Formula, Space group, System, Theory, Remark, Vertical emission energy if radiative (electron capture at charge +2) [eV]
monoclinic HfO2, P21/c, "Os on Hf's site, net spin 2 μB at charge +2 and 3 μB at charge +1", hybrid DFT (HSE06), a lower electronic state was found; such energies were too low in their lab check, 2.66